| Formula | Symmetry | Case | Functional | Remark | E_surf [J m⁻²] |
|---|---|---|---|---|---|
| tetragonal La2SrS2F4 (100) surface | I4/mmm | 8.0 Å film | HSE06 | - | 0.66 |
| tetragonal In2Mg4N (110) surface | I41/amd | 4.6 Å film | PBEsol | - | 1.00 |
| Al4PAs3 | P3m1 | (11-20) surface, 6.0 Å film | PET-OMat-S (machine-learned potential) | - | 0.70 |
| GdFeO3-type MnBiO3 (001) surface | - | 10.8 Å film | HSE06 | doubtful: it includes the strain energy of another functional's geometry | 0.29 |
| ScCo2 | P63/mmc | (10-10) surface, 8.2 Å film | SevenNet-l3i5 (machine-learned potential) | - | 1.54 |
| tetragonal Ir2SrSi2 (100) surface | P4/nmm | 6.2 Å film | PBEsol | - | 1.46 |
| Mg2ZnO3 | Cmmm | (010) surface, 6.4 Å film | HSE06 | - | 0.83 |
| orthorhombic Ni2PdP (010) surface | Cmcm | 8.3 Å film | HSE03 | doubtful: it includes the strain energy of another functional's geometry | 1.53 |
| CaLa2Te3 | P-3m1 | (10-10) surface, 3.9 Å film | LDA | doubtful: it includes the strain energy of another functional's geometry | 0.99 |
| tetragonal ZnRh5 (101) surface | P4/mmm | 5.2 Å film | r²SCAN | - | 2.37 |
| cubic TlKCl2 (110) surface | Fm-3m | 8.0 Å film | PBEsol | - | 0.19 |
| V4W | R-3m | (0001) surface, 13.0 Å film | PET-OMat-S (machine-learned potential) | - | 2.77 |
| tetragonal NiPt2CoFe6 (110) surface | P4mm | 3.8 Å film | PBEsol | - | 2.51 |
| tetragonal RhMo2Ti2 (110) surface | I4/mmm | 8.8 Å film | r²SCAN | - | 2.54 |
| hexagonal GaAu (11-20) surface | P63/mmc | 9.6 Å film | r²SCAN | - | 0.89 |
| MgCoB | P4/nmm | (101) surface, 11.9 Å film | MACE-MPA-0 (machine-learned potential) | - | 1.72 |
| KMnSbI6 | P312 | (11-20) surface, 15.1 Å film | r2SCAN+rVV10 | doubtful: it includes the strain energy of another functional's geometry | 0.21 |
| orthorhombic NiSrO3 (001) surface | Pnma | 5.3 Å film | HSE06 | doubtful: it includes the strain energy of another functional's geometry | 0.74 |
| monoclinic Ba4SbI5 (100) surface | C2/m | 10.1 Å film | r2SCAN+rVV10 | doubtful: it includes the strain energy of another functional's geometry | 0.16 |
| tetragonal Al5PtCo4 (110) surface | P4/mmm | 5.9 Å film | HSE06 | doubtful: it includes the strain energy of another functional's geometry | 1.47 |
| orthorhombic GaPd2Sr2 (100) surface | Fdd2 | 5.1 Å film | r²SCAN | doubtful: it includes the strain energy of another functional's geometry | 0.88 |
| monoclinic BiInS2 (010) surface | C2/m | 7.4 Å film | r2SCAN+SOC | doubtful: it includes the strain energy of another functional's geometry | 0.30 |
| monoclinic Ge2SbTe4 (110) surface | C2/m | 3.9 Å film | LDA | doubtful: it includes the strain energy of another functional's geometry | 0.41 |
| FrK2As | Fm-3m | (110) surface, 8.8 Å film | HSE06 | doubtful: it includes the strain energy of another functional's geometry | 0.26 |
| tetragonal AlScGe (100) surface | P4/nmm | 11.6 Å film | r²SCAN | - | 1.22 |
| HfWO4 | P4/nmm | (100) surface, 3.5 Å film | r²SCAN | - | 1.09 |
| tetragonal PrSF (100) surface | P4/nmm | 3.9 Å film | GAM | doubtful: it includes the strain energy of another functional's geometry | 0.33 |
| rhombohedral Cu4Co3 (11-20) surface | R3m | 3.7 Å film | PBEsol | - | 2.32 |
| orthorhombic PtCaSi (010) surface | Pnma | 6.5 Å film | PBEsol | - | 1.17 |
| WIr3 | Pmmn | (001) surface, 9.6 Å film | PBEsol | - | 3.22 |
| hexagonal PtCaP (11-20) surface | P-6m2 | 10.0 Å film | HISS | doubtful: it includes the strain energy of another functional's geometry | 1.22 |
| MgSi2O5 | Cmcm | (001) surface, 19.2 Å film | HSE12s | doubtful: it includes the strain energy of another functional's geometry | 0.93 |